PdGaSi (F-43m) by DFT-r2SCAN -> number of electrons in occupied 4d states per Pd atom 9.2, occupied Pd 4d band center relative to the Fermi level -4.41 eV, number of electrons in occupied 4s states per Ga atom 1.1, occupied Ga 4s band center relative to the Fermi level -6.77 eV, number of electrons in occupied 4p states per Ga atom 2.0, occupied Ga 4p band center relative to the Fermi level -4.11 eV
RbSrCl3 (Pm-3m) by r2SCAN+rVV10 -> number of electrons in occupied 4p states per Rb atom 6.0, VBM-referenced center of mass of the occupied Rb 4p partial DOS -9.10 eV, number of electrons in occupied 3p states per Cl atom 5.8, VBM-referenced center of mass of the occupied Cl 3p partial DOS -0.79 eV